According to r2SCAN, barium niobium oxide (BaNb₄O₆) in P4/mmm, No. 123 (300 K) (remark: metallic, and in good metals electrons carry most of the heat; the lattice part leaves out scattering by electrons, so may be too high) has an electronic heat conductivity λe at 300 K by the Wiedemann–Franz–Lorenz law of 29 W/m-K, a phonon thermal conductivity of 11 W/m-K, a lattice thermal conductivity κ_pure of isotopically pure material of 11 W/m-K, a lattice thermal conductivity at a grain size of 100 nm of 7.9 W/m-K, a lattice component of thermal diffusivity of 4.4 mm²/s, a ρc_v of 2.55 MJ/(m³ K) and a heat-capacity-weighted anharmonic linewidth (% of frequency) of 0.77.
At the r2SCAN level, Mo₂C (dimolybdenum carbide) in P-31m, No. 162 (300 K) (remark: metallic, and in good metals electrons carry most of the heat; the lattice part leaves out scattering by electrons, so may be too high) shows an electronic heat conductivity λe at 300 K by the Wiedemann–Franz–Lorenz law of 15 W/m-K, an a-axis lattice thermal conductivity of 18 W/m-K, a κ_lat (b axis) of 18 W/m-K and a κph ∥ c of 15 W/m-K. When Mo2C (hexagonal, P63/mmc) is measured, the thermal conductivity is 22 W/(m K). When Mo2C (phase not stated) is measured, the thermal conductivity is 31.8 W/(m K) (298 K).